Computed values

Y₈PTe₄S₃ in R3̄m / r²SCAN+rVV10 / Bader volume averaged over Y sites 16.2 Å^3 / Bader volume averaged over P sites 30.8 Å^3 / Bader volume averaged over Te sites 38.9 Å^3 / Bader volume averaged over S sites 27.9 Å^3
cesium niobium sulfide Cs₃Nb₂S₁₁ in P2₁/c / r²SCAN+rVV10 / Bader volume averaged over Cs sites 37.9 Å^3 / Bader volume averaged over Nb sites 12.2 Å^3 / Bader volume averaged over S sites 29.3 Å^3
calcium rhodium oxide Ca₆Rh₅O₁₅ in R32 / r2SCAN / Bader volume averaged over Ca sites 12.0 Å^3 / Bader volume averaged over Rh sites 11.3 Å^3 / Bader volume averaged over O sites 12.9 Å^3
intermetallic ScTaFe₂ in Fm3̄m / r2SCAN / Bader volume averaged over Sc sites 9.6 Å^3 / Bader volume averaged over Ta sites 16.3 Å^3 / Bader volume averaged over Fe sites 15.9 Å^3
Sr2SnTe2S2 in P21/m / r²SCAN+rVV10 / Bader volume averaged over Sr sites 20.1 Å^3 / Bader volume averaged over Sn sites 20.1 Å^3 / Bader volume averaged over Te sites 44.8 Å^3 / Bader volume averaged over S sites 30.7 Å^3
CrV3O10 in P-4m2 / r²SCAN+U+rVV10 / Bader volume averaged over Cr sites 7.3 Å^3 / Bader volume averaged over V sites 6.9 Å^3 / Bader volume averaged over O sites 14.4 Å^3
Ca2AlVO5 in Cm / r²SCAN+U / Bader volume averaged over Ca sites 11.6 Å^3 / Bader volume averaged over Al sites 3.6 Å^3 / Bader volume averaged over V sites 7.6 Å^3 / Bader volume averaged over O sites 14.6 Å^3
Th(AsO₄)Br in C2/m / r2SCAN / Bader volume averaged over Th sites 18.1 Å^3 / Bader volume averaged over As sites 7.7 Å^3 / Bader volume averaged over O sites 15.8 Å^3 / Bader volume averaged over Br sites 34.3 Å^3
intermetallic MnPd₇ in Fm3̄m / r2SCAN / Bader volume averaged over Mn sites 10.8 Å^3 / Bader volume averaged over Pd sites 15.5 Å^3
intermetallic CaZn₂Al₂ in I4/mmm / r2SCAN / Bader volume averaged over Ca sites 14.3 Å^3 / Bader volume averaged over Zn sites 24.9 Å^3 / Bader volume averaged over Al sites 15.5 Å^3
Y3ScC2S2 in P3m1 / r2SCAN / Bader volume averaged over Y sites 14.1 Å^3 / Bader volume averaged over Sc sites 10.4 Å^3 / Bader volume averaged over C sites 20.3 Å^3 / Bader volume averaged over S sites 26.3 Å^3
C4H17N8O4PS2 in P-1 / r²SCAN+rVV10 / Bader volume averaged over C sites 5.6 Å^3 / Bader volume averaged over H sites 3.0 Å^3 / Bader volume averaged over P sites 3.8 Å^3 / Bader volume averaged over O sites 17.3 Å^3 / Bader volume averaged over N sites 15.5 Å^3 / Bader volume averaged over S sites 28.9 Å^3